| Compound | Space group | Case | Theory | Closest boron–oxygen distance, charge state -1 [Å] | off-centre displacement of the B atom at charge -1 [Å] |
|---|---|---|---|---|---|
| ZrSiO4 | I41/amd | B on Zr's site | HSE06 | 1.38 | 1.44 |